First-principles data

Compound & Case & Theory & Remark & Ta 4f7/2 BE (vs. E$_F$, one-point calibration to experiment) [eV] & Ta 4f7/2 binding energy shift relative to the substrate peak [eV] \\
\hline
clean Ta(110) surface & surface Ta atom (bonded to H and 10 Ta, and to Si of the adsorbate; level with the adsorbate-free surface's top heavy atom) beside reacted SiH2Cl2 (split into SiH (on Ta), H (on Ta) and 2 × Cl (on Ta)), at a coverage of 0.81/nm² & RPBE ΔSCF on r2SCAN+rVV10 geometries & its lab check passed, but had no case like this; other products may be lower & 21.80 & 0.23 \\